DFT results

Formula; Symmetry; Case; Method; Electron affinity [eV]
(110) beta-thorium tetrachloride surface; -; 17.9 Å thick; r²SCAN; 4.5
Ge2Si; Imma; (100) surface, 7.9 Å film, hydrogen-capped; HSE06@PBE; 3.0
cubic K2SiF6; Fm-3m; (110) surface, 11.7 Å film; r²SCAN; 1.0
Ga3NAs2; Imm2; (100) surface, 7.5 Å film; r2SCAN+D4; 3.8